Calculated properties

| formula | space group | system | theory | remark | result |
|---|---|---|---|---|---|
| Nb$_{3}$B$_{4}$ | C2/m, no. 12 | $\mathrm{Ti_{Nb}}$ defect (7-fold site), substitution level 1/15 | SG4 | - | density of states within about 0.4 eV of the Fermi energy 0.293 states/eV per atom |
| Sr$_{2}$ZnGa$_{2}$ | C2/m, no. 12 | (010) slab, 7.1 Å thick | HSE06 | - | theoretical electronic band gap 0.00 eV |
| TiTa$_{2}$Ru$_{4}$Al | R-3m, no. 166 | (11-20) slab, 8.7 Å thick | GGA-PBEsol | - | electron work function 4.69 eV |
| Sn3Ge3S4Se8 | - | sheet | WC | doubtful: it includes the strain energy of another functional's geometry | mixing energy relative to isostructural Sn$_{3}$S$_{2}$Se$_{4}$ and Ge$_{3}$S$_{2}$Se$_{4}$ sheets 18.65 meV atom⁻¹ |
| SrCuAs | P-6m2, no. 187 | (11-20) slab, 4.2 Å thick | vdW-DF2 | - | electron affinity 3.28 eV |
| Y$_{2}$ScInN$_{4}$ | C2/m, no. 12 | neutral $\mathrm{V_{Y}}$ defect (site 1 of 2), 32-atom supercell | HISS | - | theoretical maximum bandgap in the neighbourhood of the Fermi energy 1.385 eV; theoretical energy gap between occupied and unoccupied states 0.324 eV; M$_{tot}$ per cell 3 Bohr magnetons; largest local magnetic moment (spin contribution) 0.718 Bohr magnetons |
| TaPt$_{9}$Ga$_{2}$ | P4/mmm, no. 123 | neutral $\mathrm{V_{Ga}}$ defect, 24-atom supercell | HISS | - | density of states within about 0.4 eV of the Fermi energy 0.424 states/eV per atom |
| Ni$_{2}$Ge | P6$_{3}$/mmc, no. 194 | $\mathrm{Pd_{Ni}}$ defect (11-fold site), substitution level 1/24 | GGA-PBEsol | - | density of states within about 0.4 eV of the Fermi energy 0.574 states/eV per atom |
| Sr$_{2}$BiI | - | film, in (11-20) orientation,, slab thickness of about 10 Å, indexed in the ordered cell, Bi atoms nearest the surface replaced with Sb | TM | - | electron affinity 2.60 eV |
| NiCu | P6$_{3}$/mmc, no. 194 | (10-10) slab, 6.4 Å thick | GGA-PBEsol | - | average nearest-neighbour interatomic distance 2.411 Å; film thickness (nucleus to nucleus) 5.166 Å; shortest interatomic contact 2.356 Å |
| In8P7As | Pmmm | neutral P vacancy (site 3 of 4), 32-atom cell | r²SCAN | - | mean radial displacement of the defect's first coordination shell (positive outward) 0.134 Å; maximum atomic displacement in the host lattice 0.217 Å |
| SnGeO4 | I41md | (100) surface, 9.8 Å film | GGA-PBEsol | doubtful: the cell isn't fully relaxed | γ$_{surf}$ 1.03 J/m2 |